[a collision-limit estimate on PBE0-D3(BJ)] the gas-phase reaction SnF4(AsH3) → SnF4 + AsH3 (remark: not checked against measurements; at the collision or kT/h limit): log10 of the upper limit to the high-pressure-limit rate constant (s⁻¹) at 400 °C = 13.1